According to PBEsol, interstitial O at the Σ3 (112)[1-10] symmetric tilt grain boundary in rock-salt TiN (solute coverage of one atom per 0.88 nm²) (remark: not checked against measurements) has a Rice-Wang change in work of separation per solute atom, solute left in its as-cleaved position (negative if embrittling) of 1.11 eV.
At the r2SCAN ΔSCF on r2SCAN+rVV10 geometries level, a Hf atom (in C9H16HfN2; bonded to 2 N and 6 C, and to 2 O of the surface) of the adsorbed product of the step O-Hf(C5H5)(NMe2)2* + O → O-Hf(C5H5)(NMe2)(NMeCH2)* + OH (earlier: HfCp(NMe2)3 binds at O-H and loses NMe2 as HNMe2) on HfO2(-111) (monoclinic, hydroxylated, 2.3 terminal OH nm⁻² + 2.3 bridging OH nm⁻²) (adsorbate coverage of 0.76 per nm²) (remark: not checked against measurements; the product may have lower forms; less sure for a transition metal in a compound) shows a Hf 4f7/2 BE shift vs. Hf bound to 3 N and 5 C in CpHf(NMe2)3 vapor of 0.49 eV, an initial-state part of the Hf 4f7/2 shift (relative to Hf bonded to 3 N and 5 C in gaseous HfCp(NMe2)3) of 1.50 eV and a final-state (screening) part of the Hf 4f7/2 shift (relative to Hf bonded to 3 N and 5 C in gaseous HfCp(NMe2)3) of -1.01 eV.
According to ωB97X-D3(BJ), the product complex for the gas-phase silylation reaction HfF4 + Si2Cl6 → Hf(SiCl3)F3 + SiCl3F (spin singlet) has a length of the Hf–F bond that is cleaved in the reaction of 2.42 Å, a Hf-F MBO (bond broken on reaction) of 0.15, a scissile Si–Si bond distance of 4.22 Å, a Mayer bond order of the Si-Si bond cleaved in the reaction of 0.00, a Hf-Si bond distance (bond that forms during the reaction) of 2.71 Å and a bond order (Mayer) of the Hf–Si bond formed on going from reactants to products of 0.66.
According to r2SCAN ΔSCF on r2SCAN+rVV10 geometries, a C atom (in C2H6NSb; bonded to 3 H and N; one of 2 alike) of the adsorbed product of the step O-Sb(NMe2)2* + H → O-Sb(NMe2)* + HNMe2 (earlier: Sb(NMe2)3 binds at O-H and loses NMe2 as HNMe2) on α-cristobalite SiO2(101) with 4.9 single silanols per nm² (coverage 0.61 per nm²) (remark: not checked against measurements; the product may have lower forms; less sure, as electrons probably drifted into a level that the hole pulls down) has a core-level C 1s binding-energy shift (relative to C bonded to 3 H and N in gaseous Sb(NMe2)3) of 0.00 eV and a final-state (screening) part of the C 1s shift (relative to C bonded to 3 H and N in gaseous Sb(NMe2)3) of -0.60 eV.
According to r²SCAN, an O atom (bonded to 1 In and 2 Ga; 3.79 Å from the defect) at an O vacancy (charge 0; the missing O was bonded to 1 In and 2 Ga; nearest metals Ga at 1.3 Å, Ga at 1.8 Å, In at 2.4 Å, Ga at 3.3 Å and Ga at 3.6 Å) in amorphous In-Ga oxide (In:Ga = 1:5) (remark: not checked against measurements; a learned potential made the glass; with the core hole its sign may differ) has an O 1s XPS binding energy shift (initial-state approximation) referenced to the mean of all O sites in the defect-free film of -0.04 eV and a ΔE_B(O 1s, initial state) with respect to the same site in the defect-free cell of -0.12 eV.
According to r²SCAN, substitutional zirconium on an molybdenum site in a-MoN (averaged over sites) (remark: not checked against measurements; a learned potential made the glass; the glass settled further at some sites; sites were chosen for an easy hop of the host's atom) has a jump barrier into an adjacent molybdenum vacancy of 0.73 eV.
According to TASK, amorphous In2O3 (in cells of 150 atoms) (remark: a learned potential made the glass; not checked against measurements) has a mean conduction-band effective mass of 0.226 m_0.
According to harmonic transition-state theory on optB88-vdW//rev-vdW-DF2, the reaction SiHCl3* → SiHCl2* + Cl* on Si-terminated IrSi(011) (axes b < a < c) precovered with 19.1 Ir per nm² (1.57 nm² cell) (remark: the same calculation in rev-vdW-DF2 missed its lab check on clean surfaces' barriers; the surface itself rearranges; the saddle is mainly another motion than the bond's breaking) has a common logarithm of the reaction probability per molecule striking the surface from the gas at 300 °C of -0.6.
According to ωB97M-V//ωB97X-D3(BJ), the reactant adduct in the vapor-phase ligand-exchange step HfH3F + AlH3 → HfH4 + AlH2F (spin singlet) (remark: not checked against measurements) has an enthalpy change from the free reactants at 298 K of -164.5 kJ/mol.
At the PBEsol level, antipolar orthorhombic (Pbca) HfO2 with Al on 12.5% of the cation sites and compensating vacancies on 3.12% of the O sites (clamped to the polar phase's (001) plane at +2% biaxial strain, in its own lowest orientation, one quasi-random Hf28Al4O62 cell) (remark: not checked against measurements; a more distorted form of the stress-free polar phase is lower) shows a film energy relative to the polar orthorhombic phase (Pca2_1) film of 18.9 meV per formula unit.
According to LAK on r2SCAN geometries, a Zn atom (bonded to 3 O; to 4 O without the defect; 1.72 Å from the defect) at an O vacancy holding one H (charge -1; as H on metal; the missing O was bonded to 1 In, 1 Ga and 1 Zn; nearest metals Zn at 1.7 Å, In at 1.9 Å, Ga at 2.3 Å, Ga at 2.6 Å and Ga at 3.1 Å) in am-InGaZnO4 (remark: such values missed their lab check; a learned potential made the glass; it may ionize in a larger cell; metals trap two of the electrons, and in HSE06 such forms are almost never as stable as charge +1) has a ⁶⁷Zn C_Q of 11.0 MHz.
At the PBEsol ΔSCF on r2SCAN+rVV10 geometries level, a surface Ga atom (bonded to 3 O, and to F of the adsorbate; 0.1 Å below the adsorbate-free surface's top heavy atom; one of 2 alike) beside reacted WF6 (split into F5W (on Ga and O) and F (on Ga)) on bare β-Ga2O3(010) (coverage 0.73 per nm²) (remark: its lab check passed, but had no case like this; the surface is metastable, as it has a lower form; other products may be lower) shows a Ga 2p3/2 CLS relative to the substrate component of 0.13 eV.